Calculations on stannite Cu2HgSnTe4 ((001)-plane biaxial strain: +0.75%) with HSE06 yield a calculated band gap of 0.42 eV.